Calculated properties

Q: What does DD-RSH-CAM give for SrZn₂F₆ in P3̄1m, No. 162?
A: The theoretical widest gap near the Fermi level is 11.83 eV and the theoretical gap between filled and empty levels is 11.83 eV.

Task: estimate the r2SCAN+rVV10 result for a Cl_{O} center (next to 2 B) in okayamalite (Ca₂B₂SiO₇) (1 in 28).
Answer: substitution energy 8.98 eV